* beta-dichromium nitride: TASK density of states within about 0.4 eV of the Fermi level 0.997 states/eV per atom
* CrFeSiGe (P4/nmm), 1 + 1 superlattice: rSCAN net magnetic moment 0.49 μB/atom
* BaSrAu2As2 (#164), 1/1 superlattice: AM05 reflectance at 589 nm 48.74 %, refractive index at 589 nm 3.947, extinction coefficient at 589 nm 2.516, refractive index at 193 nm 1.631, extinction coefficient at 193 nm 1.621
* FrKAgAuTe2 (P-3m1), 2 + 2 superlattice: HSE06 volume 35.2 Å³/atom
* Zn2VSe4 (#82): PBEsol density of states within about 0.4 eV of the Fermi level 0.317 states/eV per atom, spin polarisation near the Fermi level 92.12 %, largest spin moment on one atom 1.064 μB
* VFe2Ni2 (#12): PBEsol (remark: not the ground state; doubtful) formation energy -0.08 eV/atom
* Ca3MgN (#221): LDA (remark: doubtful: it includes the strain energy of another functional's geometry) formation energy -0.72 eV/atom
* Zr2PtCo3Si4 (P-4m2): SCAN density of states within about 0.4 eV of the Fermi level 0.433 states/eV per atom
* FeCl2 (iron(II) chloride), two-dimensional structure, bilayer, parallel stacking, Cl over Cl: r2SCAN+rVV10 net magnetic moment 1.33 μB/atom
* CrFeCoRu (#119), 1/1 superlattice: PBEsol (remark: doubtful) density 9.835 g/cm³, mean distance to the nearest neighbour 2.514 Å, lattice constant a 3.579 Å, lattice constant c 7.062 Å, mean distance from Fe to its 12 nearest neighbours 2.519 Å, mean distance from Co to its 12 nearest neighbours 2.519 Å
* CaAsH (#160): GLLB-SC mean electron effective mass 0.37 m_e
* Hf4RuRh3 (Amm2): PET-OMat-S (machine-learned potential) elastic Debye temperature 278.4 K
* Ga2Se2S (#109): r2SCAN+rVV10 (remark: doubtful: it includes the strain energy of another functional's geometry) formation energy -0.69 eV/atom
* RhPt2Al2 (Cmmm): PBEsol volume 14.3 Å³/atom
* Cu2InAlS2TeSe (#1), 3/3 superlattice: CAM-B3LYP calculated band gap 4.38 eV
* NbS2H, sheet: HSE03 calculated smallest direct gap 3.448 eV